DFT results

| Crystal | System | Functional | Remark | Result |
|---|---|---|---|---|
| Si_Mo substitution at the coincidence-site-lattice interface between tetragonal MoSi2(110) and bcc Ta(110) | one antisite atom per 1.06 nm², matched at 3:7 surface cells, rotated by 24.7°, Ta strained by 1.4% and -3.1% | r²SCAN | not checked against measurements; an idealized interface, with no sites tried inside the Ta; the conductor would break within itself first | free-surface segregation energy from a substitutional site in bulk MoSi2 (negative if bound) (antisite atom on the MoSi2 fracture surface) -4.46 eV |
| tetragonal MoSi2(110) ∥ Ru(0001) coincidence interface with As on an Si site | one solute atom per 1.24 nm², matched at 7:19 surface cells, rotated by 4.2°, Ru strained by 1.6% and 1.3% | r²SCAN | not checked against measurements; an idealized interface, with no sites tried inside the Ru; the conductor would break within itself first | free-surface segregation energy from a substitutional site in bulk MoSi2 (negative if bound) (solute on the MoSi2 fracture surface) -0.87 eV |
| S substituting for Si at the coincidence interface of tetragonal MoSi2(110) with TiN(001) | one solute atom per 1.06 nm², matched at 6:12 surface cells, rotated by 1.7°, TiN strained by 2.7% and -3.8% | r²SCAN | not checked against measurements; an idealized interface, with no sites tried inside the TiN | free-surface segregation energy from a substitutional site in bulk MoSi2 (negative if bound) (solute on the MoSi2 fracture surface) -2.69 eV |
| C substituting for Si at the coincidence interface of tetragonal MoSi2(110) with Ti(0001) | one solute atom per 0.71 nm², matched at 4:9 surface cells, rotated by 0.1°, Ti strained by 2.8% and 2.5% | r²SCAN | not checked against measurements; an idealized interface, with no sites tried inside the Ti; a lower structure may exist; a lower, rearranged form isn't counted; the conductor would break within itself first | free-surface segregation energy from a substitutional site in bulk MoSi2 (negative if bound) (solute on the MoSi2 fracture surface) -1.55 eV |
| P substituting for Mo at the coincidence interface of tetragonal MoSi2(110) with N-terminated WC-type TaN(0001) | one solute atom per 0.71 nm², matched at 4:9 surface cells, rotated by 0.1°, TaN strained by 2.8% and 2.5% | r²SCAN | not checked against measurements; an idealized interface, with no sites tried inside the TaN; the host has moments that may be an artifact; the fracture surfaces are metastable | free-surface segregation energy from a substitutional site in bulk MoSi2 (negative if bound) (solute on the MoSi2 fracture surface) -7.84 eV |
| Cl atom replacing Si at the coincident-lattice interface between tetragonal MoSi2(110) and the N-terminated (000-1) face of wurtzite AlN | one solute atom per 0.71 nm², matched at 4:9 surface cells, rotated by 0.1°, AlN strained by -2.8% and -3.1% | r²SCAN | not checked against measurements; an idealized interface, with no sites tried inside the AlN; the conductor would break within itself first; the fracture surfaces are metastable | free-surface segregation energy from a substitutional site in bulk MoSi2 (negative if bound) (solute on the MoSi2 fracture surface) -6.40 eV |